{"compound": "SrCa₂Ir(001) slab", "space_group": "Cmcm", "system": "slab thickness = 18.4 Å", "method": "hybrid DFT (HSE06)", "remark": "doubtful: it includes the strain energy of another functional's geometry", "surface energy γ [J/m^2]": 0.45}
{"compound": "ordered In₀.₈Ga₀.₂P₀.₈As₀.₂(100) slab", "space_group": "I4̄m2", "system": "slab thickness = 6.2 Å", "method": "PBEsol+D3", "remark": "doubtful: it includes the strain energy of another functional's geometry", "surface energy γ [J/m^2]": 0.88}
{"compound": "Ni₂CuAl₂(112̄0) slab", "space_group": "R3m", "system": "slab thickness = 6.7 Å", "method": "DFT (LDA)", "remark": "doubtful: it includes the strain energy of another functional's geometry", "surface energy γ [J/m^2]": 1.93}
{"compound": "Ga₂NP(010) slab", "space_group": "Cm", "system": "slab thickness = 8.8 Å", "method": "DFT (LDA)", "remark": "doubtful: it includes the strain energy of another functional's geometry", "surface energy γ [J/m^2]": 0.83}